DFT results

compound	theory	result
Al(C2H5)2I(ads) on Al-terminated CuAl2(001), θ phase	rev-vdW-DF2	adsorption-induced change in zero-point energy 0 eV; q_ads (Bader) -0.40 e; adsorbate-induced work function change, one adsorbate per 1.46 nm² 0.11 eV; highest adsorbate normal-mode frequency (harmonic approximation) 2989 cm-1
Al(CH3)2Br adsorbed on the Mo(111) surface	rev-vdW-DF2	adsorption-induced change in zero-point energy -0.02 eV; q_ads (Bader) -0.34 e; adsorbate-induced work function change, one adsorbate per 1.2 nm² -0.22 eV; highest adsorbate normal-mode frequency (harmonic approximation) 2985 cm-1
SiCl2 on Si-terminated C54-TiSi2(111)	rev-vdW-DF2	adsorption-induced change in zero-point energy 0.04 eV; q_ads (Bader) -0.30 e; adsorbate-induced work function change, one adsorbate per 1.36 nm² 0.24 eV; highest adsorbate normal-mode frequency (harmonic approximation) 487 cm-1
BH2Cl adsorbed on Ir(111)	rev-vdW-DF2	adsorption-induced change in zero-point energy -0.01 eV; q_ads (Bader) -0.02 e; adsorbate-induced work function change, one adsorbate per 1.03 nm² -0.19 eV; highest adsorbate normal-mode frequency (harmonic approximation) 2498 cm-1
(CH3)3CNH2 adsorbed on the Rh(111) surface	rev-vdW-DF2	adsorption-induced change in zero-point energy 0.03 eV; q_ads (Bader) 0.18 e; adsorbate-induced work function change, one adsorbate per 1.01 nm² -1.31 eV; highest adsorbate normal-mode frequency (harmonic approximation) 3338 cm-1
AlH3(N(CH3)3) on Ru(0001)	rev-vdW-DF2	adsorption-induced change in zero-point energy 0.05 eV; q_ads (Bader) 0.79 e; adsorbate-induced work function change, one adsorbate per 1.02 nm² -2.37 eV; highest adsorbate normal-mode frequency (harmonic approximation) 3044 cm-1
cyclo[C(CH2CH3)(SiI3)CHCHCHCH] adsorbed on δ-phase Ni2Si(100) with Ni termination (axes b < a < c)	rev-vdW-DF2	adsorption-induced change in zero-point energy 0 eV; q_ads (Bader) -0.25 e; adsorbate-induced work function change, one adsorbate per 1.57 nm² -0.09 eV; highest adsorbate normal-mode frequency (harmonic approximation) 3088 cm-1
surface-bound (CH3)3CNH2 on silicon-terminated tetragonal MoSi2(112)	rev-vdW-DF2	adsorption-induced change in zero-point energy 0.07 eV; q_ads (Bader) -0.02 e; adsorbate-induced work function change, one adsorbate per 1.24 nm² -1.17 eV; highest adsorbate normal-mode frequency (harmonic approximation) 3323 cm-1
CpAl(N(CH3)2)2 on Al/Ir-terminated IrAl(110)	rev-vdW-DF2	adsorption-induced change in zero-point energy 0.03 eV; q_ads (Bader) -0.16 e; adsorbate-induced work function change, one adsorbate per 1.79 nm² -0.77 eV; highest adsorbate normal-mode frequency (harmonic approximation) 3082 cm-1
CH3NCCH2* on Si-terminated NiSi2(111)	rev-vdW-DF2	adsorption-induced change in zero-point energy 0.07 eV; q_ads (Bader) -1.83 e; adsorbate-induced work function change, one adsorbate per 1.15 nm² -0.50 eV; highest adsorbate normal-mode frequency (harmonic approximation) 3008 cm-1